wurtzite Al0.67Sc0.33N with Hf on 2.08% of the cation sites and C on 2.08% of the anion sites, stress-free, one quasi-random Al31Sc16HfCN47 cell by DFT-LDA (remark: the same calculation in r2SCAN+rVV10 missed its lab check) -> kt² 30.0 %
(Zn, Ta)-codoped w-GaN with Zn on 8.33% and Ta on 4.17% of cation sites, relaxed lattice parameters and positions (zero stress), one Ga42Zn4Ta2N48 SQS, no configurational averaging by r²SCAN+rVV10 (remark: not checked against measurements) -> kt² 2.0 %
wurtzite GaN with 33.3% In on the cation sublattice, (0001) layer biaxially strained by +1%, one Ga32In16N48 quasirandom cell, no configurational averaging by r²SCAN+rVV10 (remark: not checked against measurements) -> kt² 3.7 %
(Li, P)-codoped w-AlN with Li on 12.5% and P on 12.5% of cation sites, relaxed lattice parameters and positions (zero stress), one Al36Li6P6N48 SQS, no configurational averaging by r2SCAN meta-GGA (remark: the same calculation in r2SCAN+rVV10 missed its lab check) -> kt² 7.3 %
wurtzite-structure ZnO alloyed with Mg at 25% cation-site occupancy, Mg atoms filling entire columns along c, Zn36Mg12O48 periodic cell, no epitaxial constraint, relaxed lattice by DFT-LDA (remark: not checked against measurements) -> kt² 10.3 %
(In, Gd)-codoped w-AlN with In on 16.7% and Gd on 16.7% of cation sites, relaxed lattice parameters and positions (zero stress), one Al32In8Gd8N48 SQS, no configurational averaging by DFT-LDA (remark: the same calculation in r2SCAN+rVV10 missed its lab check) -> kt² 8.1 %
wurtzite GaN with 25% Er on the cation sublattice, relaxed lattice parameters and positions (zero stress), one Ga36Er12N48 SQS, no configurational averaging by r2SCAN meta-GGA (remark: not checked against measurements) -> kt² 7.1 %
wurtzite GaN with 25% Sc on the cation sublattice, (0001) layer biaxially strained by -1%, one Ga36Sc12N48 quasirandom cell, no configurational averaging by GGA-PBEsol (remark: not checked against measurements) -> kt² 4.4 %
oxygen-doped wurtzite AlN (12.5% of the anion sites) with 4.17% compensating cation vacancies, Al46N42O6 periodic cell, no epitaxial constraint, relaxed lattice by r²SCAN+rVV10 (remark: this method missed its lab check) -> kt² 6.6 %
(Ca, Hf)-codoped w-GaN with Ca on 16.7% and Hf on 16.7% of cation sites, relaxed lattice parameters and positions (zero stress), one Ga32Ca8Hf8N48 SQS, no configurational averaging by GGA-PBEsol (remark: not checked against measurements) -> kt² 6.8 %
Sc-doped wurtzite AlN with Sc on 25% of cation sites, confined to alternate (0001) planes, Al36Sc12N48 periodic cell, no epitaxial constraint, relaxed lattice by GGA-PBEsol (remark: the same calculation in r2SCAN+rVV10 missed its lab check) -> kt² 13.2 %
(Zn, Nb)-codoped w-GaN with Zn on 16.7% and Nb on 8.33% of cation sites, relaxed lattice parameters and positions (zero stress), one Ga36Zn8Nb4N48 SQS, no configurational averaging by DFT-LDA (remark: not checked against measurements) -> kt² 2.4 %
wurtzite AlN with Zn on 16.7% of the cation sites and Zr on 16.7% of the cation sites, (0001) film at +2% biaxial strain, one quasi-random Al32Zn8Zr8N48 cell by r²SCAN+rVV10 (remark: this method missed its lab check) -> kt² 19.1 %
wurtzite AlN:Mg,Zr (25 cation% Mg, 25 cation% Zr, dopants filling adjacent basal cation planes sequentially), Al24Mg12Zr12N48 periodic cell, no epitaxial constraint, relaxed lattice by r²SCAN+rVV10 (remark: this method missed its lab check) -> kt² 9.3 %
wurtzite Al0.75Sc0.25N with Zr on 12.5% of the cation sites and compensating vacancies on 4.17% of the cation sites, stress-free, one quasi-random Al28Sc12Zr6N48 cell by HSE06 hybrid DFT (remark: the same calculation in r2SCAN+rVV10 missed its lab check) -> kt² 23.3 %
anion-substituted WZ Zn0.67Mg0.33O ([S] = 4.17% of anions), relaxed lattice parameters and positions (zero stress), one Zn32Mg16O46S2 SQS, no configurational averaging by GGA-PBEsol (remark: not checked against measurements) -> kt² 11.3 %
(Ca, V)-codoped w-AlN with Ca on 33.3% and V on 16.7% of cation sites, relaxed lattice parameters and positions (zero stress), one Al24Ca16V8N48 SQS, no configurational averaging by r²SCAN+rVV10 (remark: this method missed its lab check) -> kt² 2.5 %
w-GaN:Sc with Sc at 41.7% of cation sites, filling adjacent (0001) cation layers successively, Ga28Sc20N48 periodic cell, no epitaxial constraint, relaxed lattice by r2SCAN meta-GGA (remark: not checked against measurements) -> kt² 3.6 %
Y-doped wurtzite AlN with Y on 16.7% of cation sites, confined to alternate (0001) planes, Al40Y8N48 periodic cell, no epitaxial constraint, relaxed lattice by GGA-PBEsol (remark: the same calculation in r2SCAN+rVV10 missed its lab check) -> kt² 9.5 %
wurtzite Zn0.67Mg0.33O with 4.17% Sr on the cation sublattice, relaxed lattice parameters and positions (zero stress), one Zn30Mg16Sr2O48 SQS, no configurational averaging by HSE06 hybrid DFT (remark: not checked against measurements) -> kt² 12.2 %
(Mg, Mo)-codoped w-AlN with Mg on 6.25% and Mo on 2.08% of cation sites, relaxed lattice parameters and positions (zero stress), one Al44Mg3MoN48 SQS, no configurational averaging by r2SCAN meta-GGA (remark: the same calculation in r2SCAN+rVV10 missed its lab check) -> kt² 7.8 %
(Ca, Ge)-codoped w-GaN with Ca on 25% and Ge on 25% of cation sites, relaxed lattice parameters and positions (zero stress), one Ga24Ca12Ge12N48 SQS, no configurational averaging by HSE06 hybrid DFT (remark: not checked against measurements) -> kt² 4.2 %
wurtzite AlN with Ca on 16.7% of the cation sites and Ti on 16.7% of the cation sites, (0001) film at 0% biaxial strain, one quasi-random Al32Ca8Ti8N48 cell by DFT-LDA (remark: the same calculation in r2SCAN+rVV10 missed its lab check) -> kt² 10.2 %
wurtzite GaN with Mg on 16.7% of the cation sites and Hf on 16.7% of the cation sites, stress-free, one quasi-random Ga32Mg8Hf8N48 cell by r2SCAN meta-GGA (remark: not checked against measurements) -> kt² 7.9 %
wurtzite ZnO with 25% Cd on the cation sublattice, (0001) layer biaxially strained by -1%, one Zn36Cd12O48 quasirandom cell, no configurational averaging by r²SCAN+rVV10 (remark: not checked against measurements) -> kt² 8.5 %
wurtzite Al0.75Sc0.25N with 16.7% Y on the cation sublattice, (0001) layer biaxially strained by -1%, one Al28Sc12Y8N48 quasirandom cell, no configurational averaging by GGA-PBEsol (remark: the same calculation in r2SCAN+rVV10 missed its lab check) -> kt² 19.4 %
(Mg, Ti)-codoped w-AlN with Mg on 16.7% and Ti on 16.7% of cation sites, (0001) layer biaxially strained by 0%, one Al32Mg8Ti8N48 quasirandom cell, no configurational averaging by DFT-LDA (remark: the same calculation in r2SCAN+rVV10 missed its lab check) -> kt² 14.4 %
(Ca, Zr)-codoped w-GaN with Ca on 12.5% and Zr on 12.5% of cation sites, relaxed lattice parameters and positions (zero stress), one Ga36Ca6Zr6N48 SQS, no configurational averaging by r²SCAN+rVV10 (remark: not checked against measurements) -> kt² 6.9 %
wurtzite GaN with Ca on 16.7% of the cation sites and Zr on 16.7% of the cation sites, stress-free, one quasi-random Ga32Ca8Zr8N48 cell by GGA-PBEsol (remark: not checked against measurements) -> kt² 7.4 %
wurtzite GaN with 8.33% Sc on the cation sublattice, (0001) layer biaxially strained by +3%, one Ga44Sc4N48 quasirandom cell, no configurational averaging by r²SCAN+rVV10 (remark: not checked against measurements) -> kt² 7.0 %
(Li, P)-codoped w-AlN with Li on 8.33% and P on 8.33% of cation sites, relaxed lattice parameters and positions (zero stress), one Al40Li4P4N48 SQS, no configurational averaging by GGA-PBEsol (remark: the same calculation in r2SCAN+rVV10 missed its lab check) -> kt² 6.5 %
(Sr, Ge)-codoped w-GaN with Sr on 16.7% and Ge on 16.7% of cation sites, relaxed lattice parameters and positions (zero stress), one Ga32Sr8Ge8N48 SQS, no configurational averaging by r²SCAN+rVV10 (remark: not checked against measurements; linear only in small fields; linear only in small strains; functionals disagree widely) -> kt² 2.0 %